Computed values

DFT-PBEsol predicts that GaAl₂As₃ (space group R3, no. 146) has an enthalpy of formation of -0.39 eV atom⁻¹.
rev-vdW-DF2 gives Zr₂SSe₂Te (space group Cm, no. 8) an enthalpy of formation of -1.39 eV atom⁻¹.